Q: What does r²SCAN+D3(BJ) give for InBiS<sub>3</sub> [R3m]?
A: The formation energy is -0.65 eV atom⁻¹.